Simulation summary

Crystal	Space group	System	Theory	Remark	Result
orthorhombic BiSrO2I	Cmcm, No. 63	(100)-oriented surface, 11.7 Å film	HSEsol	-	theoretical minimum direct band gap 2.555 eV
orthorhombic Ga3AsP2	Cmc2_1, No. 36	(100)-oriented surface, 17.5 Å film	DFT-LDA	doubtful: it includes the strain energy of another functional's geometry	specific surface energy 0.87 J/m2
monoclinic InCsTe3	P2_1/c, No. 14	(010)-oriented surface, 19.9 Å film	rSCAN	-	valence band maximum below the vacuum level 4.50 eV
orthorhombic ordered Al0.5Ga0.5P	Pmmn, No. 59	(001)-oriented surface, 7.2 Å film	PET-OMAD-S (machine-learned potential)	-	specific surface energy 0.71 J/m2